DFT results

We ran r²SCAN+rVV10 on a top Ni atom (originally bonded to 5 Cl) carrying 1 hfac (the surface has 1 Cl fewer) on NiCl₂ surface with (10-14) orientation (1.44 nm² supercell) and found that its Bader partial charge on the nickel atom is 1.21 e, its total Bader charge on the ligands is -0.72 e, its outward displacement Δz of the nickel atom is 0.36 Å, its shortest bond length between the Ni atom and the surface is 2.36 Å and its CN of Ni to the surface (remaining bonds, excluding ligands) is 4.